Calculated properties

Q: What does DFT (PBEsol) give for GaAl2 [P-3m1] (+1.2% biaxial strain in the (0001) plane)?
A: The mean density of states in a window of roughly ±0.2 eV centred on E_F is 0.383 states/eV per atom, the average Fermi velocity is 13.95 10⁵ m/s, the E_strained − E_unstrained is 2.058 meV per atom and the mean in-plane stress (negative in compression) is 0.666 GPa.

Q: What does DFT (PBE) give for Sr2SbVO6 [Pm, monoclinic] (uniaxial strain ε = -2% along [100])?
A: The mean density of states in a window of roughly ±0.2 eV centred on E_F is 0.193 states/eV per atom, the spin polarization around the Fermi energy is 75.27 %, the largest local spin magnetic moment μ_spin is 0.641 μB, the E_strained − E_unstrained is 1.744 meV per atom and the applied uniaxial stress (σ > 0 for tension) is -1.548 GPa.

Task: estimate the r2SCAN+rVV10 result for GeSSe [P-3m1].
Answer: mean density of states in a window of roughly ±0.2 eV centred on E_F 0.146 states/eV per atom

Task: estimate the DFT-LDA result for TaN [P-62m].
Answer: mean density of states in a window of roughly ±0.2 eV centred on E_F 0.095 states/eV per atom, G_H 202.7 GPa, Young's modulus (Voigt–Reuss–Hill average) 508.8 GPa, elastic stiffness c11 580.0 GPa, elastic stiffness c12 235.2 GPa and elastic stiffness c13 189.1 GPa
When TaN (P-62m) is measured, the Young's modulus is 575.65 GPa (ε, 293 K).